Simulation summary

Within PET-OMat-S+D3(BJ) (machine-learned potential), Al2TeSe (R3m, #160) is found to have a formation energy from the elements of -0.44 eV atom⁻¹.